First-principles data

## dissociation step *CH$_3$CHCH$_2$N(CH$_3$)CH$_3$ → *CH$_3$CHCH$_2$ + *N(CH$_3$)$_2$ on the Al-terminated (001) facet of theta-phase CuAl$_2$
rev-vdW-DF2 results
C–N distance in the transition state, breaking bond: 2.33 Å
ν$_{imag}$ of the transition state (magnitude, slab frozen): 197 cm⁻¹
net charge on the adsorbate at the saddle point (Bader partitioning): -0.95 e
zero-point vibrational energy correction to the forward reaction barrier: -0.14 eV

## splitting of chemisorbed CH$_3$C(CH$_2$)(CH$_3$)N into adsorbed CH$_3$C(CH$_2$)CH$_3$ and a nitrogen adatom on Al-terminated Al$_3$Ta(110)
rev-vdW-DF2 results
C–N distance in the transition state, breaking bond: 2.31 Å
ν$_{imag}$ of the transition state (magnitude, slab frozen): 170 cm⁻¹
net charge on the adsorbate at the saddle point (Bader partitioning): -2.23 e
zero-point vibrational energy correction to the forward reaction barrier: -0.05 eV

## breakdown of CH$_3$NH$_2$ already adsorbed on Al/Ir-terminated IrAl(110) into CH$_3$* and NH$_2$*
rev-vdW-DF2 results
C–N distance in the transition state, breaking bond: 2.31 Å
ν$_{imag}$ of the transition state (magnitude, slab frozen): 500 cm⁻¹
net charge on the adsorbate at the saddle point (Bader partitioning): -0.39 e
zero-point vibrational energy correction to the forward reaction barrier: -0.22 eV

## breakdown of CH$_3$N(C)CHCH$_2$N(CH$_2$)CH$_2$ already adsorbed on Al/Co-terminated CoAl(110) into CH$_3$N(C)CHCH$_2$* and CH$_2$NCH$_2$*
rev-vdW-DF2 results
C–N distance in the transition state, breaking bond: 1.87 Å
ν$_{imag}$ of the transition state (magnitude, slab frozen): 450 cm⁻¹
net charge on the adsorbate at the saddle point (Bader partitioning): -1.47 e
zero-point vibrational energy correction to the forward reaction barrier: -0.07 eV

## breakdown of CH$_3$C(CH$_2$)NC(CH$_2$)N already adsorbed on Ni/Si-terminated NiSi(111) into CH$_3$CCH$_2$* and CH$_2$C(N)N*
rev-vdW-DF2 results
C–N distance in the transition state, breaking bond: 2.43 Å
ν$_{imag}$ of the transition state (magnitude, slab frozen): 228 cm⁻¹
net charge on the adsorbate at the saddle point (Bader partitioning): -3.53 e
zero-point vibrational energy correction to the forward reaction barrier: -0.11 eV

## elementary step CH$_3$NH$_2$* + * → CH$_3$* + NH$_2$* on Al-terminated Al$_3$Ti(110)
rev-vdW-DF2 results
C–N distance in the transition state, breaking bond: 2.29 Å
ν$_{imag}$ of the transition state (magnitude, slab frozen): 599 cm⁻¹
net charge on the adsorbate at the saddle point (Bader partitioning): -0.61 e
zero-point vibrational energy correction to the forward reaction barrier: -0.21 eV

## CH$_3$C(O)$_2$N* → CH$_3$C(O)O* + N* on Cu(111)
rev-vdW-DF2 results
C–N distance in the transition state, breaking bond: 1.89 Å
ν$_{imag}$ of the transition state (magnitude, slab frozen): 361 cm⁻¹
net charge on the adsorbate at the saddle point (Bader partitioning): -1.70 e
zero-point vibrational energy correction to the forward reaction barrier: -0.03 eV

## breakdown of CH$_3$CH(CH$_2$)NC(CH$_3$)NCH(CH$_3$)CH$_3$ already adsorbed on Al/Ni-terminated NiAl(110) into CH$_3$CH(CH$_3$)NC(CH$_3$)N* and CH$_3$CHCH$_2$*
rev-vdW-DF2 results
C–N distance in the transition state, breaking bond: 2.11 Å
ν$_{imag}$ of the transition state (magnitude, slab frozen): 329 cm⁻¹
net charge on the adsorbate at the saddle point (Bader partitioning): -1.54 e
zero-point vibrational energy correction to the forward reaction barrier: -0.06 eV

## the reaction CH3NCH* → CH3N* + CH* on Mo/Si-terminated tetragonal MoSi2(110)
rev-vdW-DF2 results
C–N distance in the transition state, breaking bond: 1.99 Å
ν$_{imag}$ of the transition state (magnitude, slab frozen): 543 cm⁻¹
net charge on the adsorbate at the saddle point (Bader partitioning): -2.10 e
zero-point vibrational energy correction to the forward reaction barrier: -0.10 eV

## CH$_2$N(CH$_2$)CHCH* → CH$_2$NCH$_2$* + C$_2$H$_2$* over Ni-terminated δ-Ni$_2$Si (100) (b < a < c)
rev-vdW-DF2 results
C–N distance in the transition state, breaking bond: 2.31 Å
ν$_{imag}$ of the transition state (magnitude, slab frozen): 179 cm⁻¹
net charge on the adsorbate at the saddle point (Bader partitioning): -0.58 e
zero-point vibrational energy correction to the forward reaction barrier: -0.16 eV

## the reaction CCN* → C2* + N* on Si-terminated CoSi2(111)
rev-vdW-DF2 results
remark: the surface itself rearranges
C–N distance in the transition state, breaking bond: 1.99 Å
ν$_{imag}$ of the transition state (magnitude, slab frozen): 341 cm⁻¹
net charge on the adsorbate at the saddle point (Bader partitioning): -3.53 e
zero-point vibrational energy correction to the forward reaction barrier: -0.06 eV

## CH$_2$NH* → CH$_2$* + NH* on the Si-terminated C49-TiSi$_2$(021) surface (a < c < b)
rev-vdW-DF2 results
C–N distance in the transition state, breaking bond: 1.83 Å
ν$_{imag}$ of the transition state (magnitude, slab frozen): 461 cm⁻¹
net charge on the adsorbate at the saddle point (Bader partitioning): -1.52 e
zero-point vibrational energy correction to the forward reaction barrier: -0.09 eV